DFT (LDA) predicts that Mg3SeTe2 [Imm2] ((010) plane strained biaxially by +2.25%) has a lowest optical phonon at the zone centre (negative if imaginary) of 51.88 cm⁻¹.
DFT-r2SCAN gives AlGa2Sc3N6 [Cm] a formation energy of -1.38 eV per atom.
r2SCAN+D3(BJ) predicts that NaWO3 [Pm-3m] has a density of states within about 0.2 eV of the Fermi level of 0.195 states/eV per atom.
SevenNet-0 (machine-learned potential) predicts that TiZrBa2O6 [P4/mmm] has a volume of 14.3 Å³ per atom.